DFT results

formula; case; theory; remark; ε(+2/0) − E_VBM, a-La2O3 [eV]
an O vacancy with added S near the interface of amorphous La2O3 on amorphous SiO2; 0.5 Å into the amorphous La2O3 from interface 1; HISS; "one site in one model; includes a wider rearrangement of the stack; the same calculation in HSE06 missed its lab check"; 2.15